{"formula": "amorphous InGaZnO4", "case": "O atom (bonded to 1 In, 1 Ga and 1 Zn; 3.94 Å from the defect) at interstitial H (charge -1; as a hydroxyl; nearest metals Zn at 2.6 Å, Zn at 2.7 Å, In at 2.7 Å, In at 2.9 Å and Zn at 3.4 Å)", "xc": "HSE06 on r2SCAN geometries", "remark": "such values missed their lab check; a learned potential made the glass; it may ionize in a larger cell; metals trap two of the electrons, and in HSE06 such forms are almost never as stable as charge +1", "C_Q(¹⁷O) [MHz]": 5.87}